Calculated properties

At the harmonic transition-state theory on optB88-vdW//rev-vdW-DF2 level, the reaction Pt(CH3)2* → Pt(CH3)* + CH3* on Si-terminated PtSi(011) (axes b < a < c) (remark: the same calculation in rev-vdW-DF2 missed its lab check on barriers; the barrier may be too low, as DFT didn't follow the whole path; an earlier saddle may be higher) shows a lg(k_rev/s⁻¹) at 300 °C, site-normalised, unit coverages of 5.4.
At the ωB97M-V//r²SCAN+rVV10 level, the reaction Si-H* + PH2(tBu) → Si-PH(tBu)* + H2 (PH2(tBu) = (tert-butyl)phosphine) on Si(110), with one H on each top Si atom (1.25 nm² cell) (remark: not checked against measurements) shows an adsorbed-product state energy with respect to the isolated reactants of -0.26 eV, a reaction energy from the separated reactants to the separated products of -0.19 eV and an energy of desorption of the volatile product of 0.07 eV.
According to B2GP-PLYP-D3(BJ)//ωB97X-D3(BJ), the gas-phase dissociative ionization e⁻ + ZnEt(NEt2) → Zn(NEt2)⁺ + C2H5 + 2 e⁻ (remark: not checked against measurements) has a thermodynamic threshold (T = 0 K) of 10.06 eV.
According to HSE06 (partly with r²SCAN force constants) + T-matrix and Boltzmann transport, O_{i} in 2H-aluminum nitride (neutral, 1e20 defects/cm³, averaged over directions) (remark: the same calculation in r2SCAN missed its lab check) has a phonon thermal conductivity at room temperature including only the defect's force-constant perturbation and not its mass of 215 W/m·K.